Calculated properties

Crystal	Symmetry	System	Functional	Remark	Result
Ag2Ga2STe3	C2	at 1.5 GPa	r²SCAN	-	minimum optical phonon frequency ω_min at the Γ point (imaginary modes negative) 22.64 cm-1
orthorhombic Zn₇S₃Te₄	Imm2, orthorhombic	-	HSE06	-	calculated bandgap 1.60 eV
In5Ga2P5As2	R3m	+1.5% biaxial strain in the (0001) plane	r²SCAN	without LO-TO splitting	top zone-centre optical mode 361 cm-1
rhombohedral nickel metasilicate	R-3, rhombohedral	lattice fixed to that of NiGeO₃	BLYP	-	largest single-site spin moment (m_max) 1.568 μB
tetragonal SnGeO₂	P4mm, tetragonal	(001) in-plane biaxial strain of -4.5%, no out-of-plane cell relaxation	rVV10	without LO-TO splitting	top zone-centre optical mode 527 cm-1
tetragonal RuNi₃Si₂	P4mm, tetragonal	-	HSE06	-	ΔEf -0.54 eV per atom
tetragonal Ge₁₃C	I-4m2, tetragonal	-	rVV10	-	electronic density of states near the Fermi level (within about 0.4 eV) 0.097 states/eV per atom
Ca2CdO3	Immm	-	GGA-PBEsol	-	static dielectric constant κ 16.0